Computed values

Formula & System & Theory & Remark & Hf 4f7/2 BE shift from the substrate signal [eV] \\
\hline
amorphous HfO$_2$ with 6.7 OH groups/nm² & surface Hf atom (bonded to 6 O, and to F of the adsorbate; 3.1 Å below the adsorbate-free surface's top heavy atom) beside intact adsorbed MoF6, adsorption density 0.84 nm⁻² & PBEsol ΔSCF on r²SCAN+rVV10 geometries & its lab check passed, but had no case like this; one small patch, and a learned potential made the glass; partly dissociated, with a bond stretched by over 18%; a bond of the surface opens; less sure for a transition metal in a compound & 0.65 \\